Simulation summary

Ru3Cr(0001) (space group P63/mmc), slab thickness = 6.3 Å; LDA; density of electronic states g(E) within roughly 0.2 eV on either side of the Fermi level: 1.155 states/eV per atom; spin polarization near the Fermi level: -13.45 %; highest spin magnetic moment among all atomic sites: 0.806 Bohr magnetons
TiCaN2(100) (space group Pmmn), slab thickness = 3.6 Å; HISS; calculated smallest direct gap: 3.595 eV
B1 MgSe, Mn substitutional on Mg, substituted fraction x = 1/27; SCAN; net spin magnetization integrated over the cell: 5 Bohr magnetons; highest spin magnetic moment among all atomic sites: 4.446 Bohr magnetons
YFBr2 (space group Immm), sheet, 3 layers; HSEsol; IP: 8.31 eV
NbCu3S3Se (space group R3m), Co substitutional on Cu, substituted fraction x = 1/12; WC (remark: doubtful); calculated widest gap in the density of states around E_F: 0.641 eV
Ba4AuAg2 (space group C2/m); PBEsol; Debye temperature from elastic constants: 129.2 K
Ir4La2MgSi3 (space group C222); r²SCAN; density of electronic states g(E) within roughly 0.4 eV on either side of the Fermi level: 0.504 states/eV per atom
Ir3Nb (space group Pm-3m), Cr substitutional on Ir, substituted fraction x = 1/24; r2SCAN-L; density of electronic states g(E) within roughly 0.4 eV on either side of the Fermi level: 0.458 states/eV per atom; spin polarization near the Fermi level: -3.06 %; net spin magnetization integrated over the cell: 2.436 Bohr magnetons; highest spin magnetic moment among all atomic sites: 2.414 Bohr magnetons
FeMn5 (space group Cmmm); LDA; density of electronic states g(E) within roughly 0.2 eV on either side of the Fermi level: 1.578 states/eV per atom; highest spin magnetic moment among all atomic sites: 0.000 Bohr magnetons
MoCrF6 (space group R-3), neutral Mo antisite on the Cr site, 32 atoms per supercell; r2SCAN+rVV10; calculated widest gap in the density of states around E_F: 1.429 eV; calculated HOMO-LUMO energy gap ΔE_HL: 1.429 eV
NiPt5Ge4(010) (space group Amm2), slab thickness = 5.2 Å; HSE06 (remark: doubtful: it includes the strain energy of another functional's geometry); surface energy σ: 1.30 J m-2
SeS2 (space group P1), I substitutional on S (site 1 of 4), 6.25% I doping; evGW@r2SCAN; calculated widest gap in the density of states around E_F: 2.355 eV; calculated HOMO-LUMO energy gap ΔE_HL: 2.355 eV